[r²SCAN+U] orthorhombic YMnO3 (Pnma): O a-axis RMS displacement at 298 K = 0.078 Å, u_rms(O) along b at 298 K = 0.075 Å, root mean square atomic displacement (O, ∥ c, 298 K) = 0.074 Å
[DFT-r2SCAN] Sm₄N₂S₃ (No. 12): Sm a-axis RMS displacement at 298 K = 0.076 Å, u_rms(Sm) along b at 298 K = 0.070 Å, root mean square atomic displacement (Sm, ∥ c, 298 K) = 0.074 Å, N a-axis RMS displacement at 298 K = 0.088 Å, u_rms(N) along b at 298 K = 0.077 Å, root mean square atomic displacement (N, ∥ c, 298 K) = 0.083 Å